We ran DFT-LDA on Ca2O8Pb3 (C2/m) and found that its calculated bandgap is 1.28 eV.
When stannite Cu2ZnSiTe4 (I-42m) is calculated with B3LYP, the calculated bandgap is 1.24 eV. In experiments on it, the band gap is 1.47 eV (stannite, 300 K, direct).
We ran HISS on In2Pd3Sn3 (R-3m) and found that its calculated bandgap is 0.00 eV.
When ordered AlI0.5Br0.5 (C2/m) (same cell size and shape as Ga2IBr) is calculated with GW (G0W0 from PBEsol), the calculated bandgap is 1.27 eV.